We ran r2SCAN on monoclinic CaLaMgTaO₆ (1 1 2̄) [P2₁] and found that its surface energy is 1.4 J/m².